{"formula": "YNi3", "sg": "Pm-3m, cubic", "xc": "AM05", "remark": "doubtful", "spin polarization near E_F [%]": -48.34}
{"formula": "YScN2", "sg": "P3m1, trigonal", "xc": "PET-MAD-S 1.6 (machine-learned potential)", "lowest zone-center optical phonon frequency (negative if imaginary) [1/cm]": 87.03}
{"formula": "Mg2PBr", "sg": "P-6m2, hexagonal", "xc": "DFT-r2SCAN", "cell volume per atom [A^3/atom]": 24.3}
{"formula": "Ti3MoSi4", "sg": "Pm, monoclinic", "xc": "PET-OMat-S (machine-learned potential)", "Hill-averaged shear modulus G_H [GPa]": 93.22, "Young's modulus (Voigt–Reuss–Hill average) [GPa]": 233.8}
{"formula": "TaNb2W3C5", "sg": "Cm, monoclinic", "case": "-1% equibiaxial strain in (010)", "xc": "DFT-PBEsol", "N(E) within ~0.4 eV of E_F [states/eV per atom]": 0.383, "elastic strain energy [meV atom⁻¹]": 4.635, "mean biaxial stress (tension positive) [GPa]": -6.008}
{"formula": "Pb2RuSnO6", "sg": "P4/mmm, tetragonal", "xc": "rSCAN", "N(E) within ~0.2 eV of E_F [states/eV per atom]": 0.199, "spin polarization near E_F [%]": -87.28, "largest atomic spin magnetic moment [μB]": 1.417}
{"formula": "SrFe2HfO6", "sg": "R3, rhombohedral", "case": "(0001) biaxial strain, ε_∥ = +3%, ε_⊥ = 0", "xc": "DFT-PBE", "remark": "doubtful", "effective mass of electrons [m0]": 3.92}
{"formula": "InGaS2", "case": "2D sheet, under an in-plane biaxial strain of -2%", "xc": "DFT-PBE", "remark": "doubtful", "hole eff. mass (directional harmonic avg.) [m0]": 3.275}
{"formula": "Rb4MnO3", "sg": "P-1", "xc": "PBE+U", "largest atomic spin magnetic moment [μB]": 4.430}
{"formula": "ZrSnSi2O8", "sg": "Immm, orthorhombic", "case": "-4.5% equibiaxial strain in (001)", "xc": "CHGNet 0.3.0 (machine-learned potential)", "elastic strain energy [meV atom⁻¹]": 94.54, "mean biaxial stress (tension positive) [GPa]": -35.34}
{"formula": "cubic LaAlO3", "sg": "Pm-3m", "case": "+2.4% biaxial strain in the (111) plane", "xc": "rSCAN", "calculated energy band gap [eV]": 3.87, "experiment": "unstrained LaAlO3 (perovskite, R-3c): band gap = 5.6 eV"}
{"formula": "W3VS2Se6", "sg": "Pm, monoclinic", "xc": "PBE+D3(BJ)", "ρ [g/cm3]": 8.277, "mean NN distance [angstrom]": 2.448, "unit cell dimension a [angstrom]": 5.632, "length of lattice vector b [angstrom]": 3.251, "unit-cell edge length c [angstrom]": 12.50, "conventional unit cell angle β [degrees]": 90.02}